optB86b-vdW on r2SCAN geometries run on Ni2Si [Pnma], vacancy-mediated Sn diffusion, on Ni's site, paired with a vacancy of Ni, axes b < a < c (remark: not checked against measurements) finished: solute–vacancy binding energy (positive = attractive) = 0.50 eV
PBEsol on r2SCAN geometries run on VN [P-6m2], vacancy-mediated Y diffusion, on V's site, paired with a vacancy of V (remark: not checked against measurements; a structure wasn't relaxed in its final electronic state) finished: solute–vacancy binding energy (positive = attractive) = 1.40 eV